* Sn₂SSeTe₂ (P3m1), neutral missing tellurium atom (site 2 of 2), 24-atom cell: PBE+D3(BJ) DOS near EF (about ±0.4 eV) 0.385 states/eV per atom